* Mo(110) (clean surface), reaction Mo(NtBu)2(NMe2)2 → Mo(NtBu)(NMe2)2* + NtBu* (Mo(NtBu)2(NMe2)2 = bis(tert-butylimido)bis(dimethylamido)molybdenum), 1.54 nm² periodic slab, gas held at 10 Pa: transition-state theory on rev-vdW-DF2//r2SCAN+rVV10 (remark: this method missed its lab check on sticking probabilities) activation energy of the reaction from the adsorbed state, from the local Arrhenius slope at 250 °C 0.47 eV, common logarithm of the forward reaction rate coefficient (per second, from the adsorbed state) at 250 °C 9.2, base-10 logarithm of the reverse rate coefficient in s⁻¹ at 250 °C 1.0, log10 of the reaction probability at 250 °C 0.0
* c-indium oxide, Ge-F pair (Ge_In–F_i), charge +1, spin 1/2, on the In site with 6 O at a mean 2.18 Å, about C1 symmetry, nucleus: In with 1 F at 2.14 Å and 6 O at 2.14 to 2.29 Å, 2.29 Å from the atom with the most spin: PBEsol on HSE06 geometries (remark: a lower, rearranged state exists; the isotropic part lacks core polarization) ¹¹⁵In isotropic hyperfine constant -37.0 MHz, b(¹¹⁵In) (A∥ = a + 2b) -0.92 MHz